Calculated properties

At the r2SCAN, from the optical spectrum level, Ca2BrF2 (I4/mmm) shows a conduction-electron plasma energy of 1.57 eV. According to r2SCAN, Ruddlesden-Popper Ba2PbO4 has a static εr of 26.6. At the r2SCAN+rVV10 level, TaAs2 (C2/m, No. 12) shows a cell volume per atom of 17.9 Å³ per atom. At the r2SCAN level, rhombohedral CsPbF3 shows a static εr of 13.7. According to r2SCAN+rVV10, AlB2-type BaGa2 (P6/mmm, No. 191) has a ratio of the second-largest to the largest principal plasma energy of 1. At the HSE06+D3 level, Hg2HfCl6 (C2/m, No. 12) shows a cell volume per atom of 29.3 Å³ per atom. At the r2SCAN, of the electrons alone, at long wavelengths level, K2TeS2 (Imm2, No. 44) shows a Δn of 0.813 and an optical index n of 2.249. According to r2SCAN+rVV10, Cs2ZrSe3 (Cmcm, No. 63) has an enthalpy of formation of -1.64 eV atom⁻¹.